Computed values

- TaNb$_2$CrN$_4$ [R3m, rhombohedral]: PET-OMat-S (machine-learned potential) formation enthalpy -0.83 eV atom⁻¹
- La$_2$Rh$_4$PdAs$_3$ [P$\bar{4}$m2, tetragonal]: DFT-PBEsol mean atomic volume 18.1 Å^3/atom